Simulation summary

Crystal	Space group	Case	Method	Remark	Result
RhCl3 adsorbed on Si-terminated MnP-type RhSi(011) (axes b < a < c) precovered with 20.2 Rh per nm²	-	in-plane cell area 1.58 nm²	optB88-vdW//rev-vdW-DF2	the same calculation in rev-vdW-DF2 missed its lab check on clean surfaces; an adsorbed state may be short-lived; it may split as it lands	chemisorption or physisorption energy (negative if bound) -6.11 eV
gas-phase reaction Al(CH3)3 + Si(OH)3(Si(OH)3) → Al(Si(OH)3)(CH3)2 + Si(OH)3(CH3)	-	second reactant: a molecular model of an oxygen vacancy, which is an Si-Si bond; surface modeled: silica	transition-state theory with Eckart tunneling on PBE0-D3(BJ)//ωB97X-D3(BJ)	not checked against measurements; the pair has a much lower bound form, so the molecule may stay on the site instead; another of the model's groups binds in the highest saddle, which may lie too low	log10 k at 100 °C (high-pressure limit, k in cm³ molecule⁻¹ s⁻¹) -21.7; log10 k at 200 °C (high-pressure limit, k in cm³ molecule⁻¹ s⁻¹) -20.7; log10 k at 300 °C (high-pressure limit, k in cm³ molecule⁻¹ s⁻¹) -20.1; log10 k at 400 °C (high-pressure limit, k in cm³ molecule⁻¹ s⁻¹) -19.6
ZrCl4 on alpha-Al2O3(0001) bearing 5.1 singly coordinated OH and 5.1 bridging OH per nm²	-	adsorbed without dissociation, 0.73/nm²	r2SCAN+rVV10	a bond of the surface opens	Q_Bader(adsorbate), net -0.07 e; E_vac(after adsorption) − E_vac(before adsorption) 0.07 eV
tetragonal GeO2	-	As–F complex (As_Ge–F_O), charge +1, spin 1/2, about Cs symmetry, nucleus: O with 1 As at 1.78 Å and 2 Ge at 1.93 to 1.95 Å, 1.78 Å from the atom with the most spin	PBEsol on HSE06 geometries	this charge is never the stable one	¹⁷O isotropic hyperfine coupling constant -27.3 MHz; ¹⁷O anisotropic hfi parameter (A∥ − a)/2 -5.31 MHz; nuclear quadrupole coupling constant of ¹⁷O 8.15 MHz; local spin population from Voronoi analysis 0.030 electrons
Ir(C2H4)2(acac) on Ir(100)	-	acac: acetylacetonate	optB88-vdW//rev-vdW-DF2	the same calculation in rev-vdW-DF2 missed its lab check	chemisorption or physisorption energy (negative if bound) -3.46 eV; reaction energy to form it from solid iridium and gaseous CH4, H2O and H2 6.78 eV
HfO4Zr	Pc	substitutional Cr impurity at the Hf site, polar orthorhombic phase, Hf and Zr in alternate (001) planes, charge 0, spin 1, about C1 symmetry, nucleus: Cr with 6 O at 1.79 to 2.15 Å, part of the defect and with the most spin	r2SCAN on HSE06 geometries	not checked against measurements	⁵³Cr quadrupole coupling constant 23.0 MHz
substitutional F on the O site in amorphous In-Ga-O (In:Ga = 1:1)	-	O site with d(O–Ga) = 2.02 Å and d(O–In) = 2.09, 2.17, 2.33 Å in the defect-free cell	HISS	a learned potential made the glass; not checked against measurements; one site in one model	Fermi level, counted upwards from the conduction band minimum, at which the ion takes two electrons and parts into a neutral O vacancy and a distant ion (charge +1) -0.16 eV
alpha-quartz O2Si	P3221	Hf–S complex (Hf_Si–S_O), charge +3, spin 1/2, about C1 symmetry, nucleus: O with 1 S at 1.58 Å and 1 Si at 1.74 Å, 1.58 Å from the atom with the most spin	PBEsol on HSE06 geometries	-	¹⁷O isotropic hyperfine coupling constant -9.64 MHz; ¹⁷O anisotropic hfi parameter (A∥ − a)/2 -31.1 MHz; nuclear quadrupole coupling constant of ¹⁷O -9.03 MHz; local spin population from Voronoi analysis 0.180 electrons
gaseous IrO2H2	-	name: dihydridodioxoiridium	binary-encounter-Bethe (BEB) theory on G0W0 levels//ωB97X-D3(BJ)	not checked against measurements	total ionization cross section at an incident electron energy of 70 eV 9.04 Å²; total ionization cross section at an incident electron energy of 100 eV 9.14 Å²; total ionization cross section at an incident electron energy of 200 eV 7.73 Å²; total ionization cross section at an incident electron energy of 500 eV 4.79 Å²; total ionization cross section at an incident electron energy of 1000 eV 2.97 Å²
BHF2 adsorbed on Pt(111)	-	-	detailed balance with unit sticking on r2SCAN+rVV10//rev-vdW-DF2	the same calculation in rev-vdW-DF2 missed its lab check on binding energies; some starts fell apart, so it may be short-lived	log10(kd/s⁻¹) for desorption at 200 °C 13.2; log10(kd/s⁻¹) for desorption at 300 °C 13.3; log10(kd/s⁻¹) for desorption at 400 °C 13.3
isolated system of one neutral technetium atom and one neutral rhenium atom	-	lowest-energy electronic solution found, classical scattering integral over the repulsive part of the pair potential, energy as ECM	scalar-relativistic ωB97M-V	not checked against measurements	momentum-transfer cross section at 100 eV 4.70 Å²; momentum-transfer cross section at 300 eV 3.22 Å²; momentum-transfer cross section at 1000 eV 1.94 Å²; momentum-transfer cross section at 3000 eV 1.09 Å²
C	Fd-3m	Ag on C's site, net spin 2 μB at charge -1 and 1 μB at charge -2	HISS	the spin is unsure; such values missed their lab check	vertical emission energy for radiative electron capture at charge state -1 1.07 eV; vertical photoionization energy for electron emission from charge state -2 1.33 eV; vertical PL energy, valence band hole captured by the defect at q = -2 4.69 eV; vertical valence-band-to-defect transition energy, initial charge -1 4.95 eV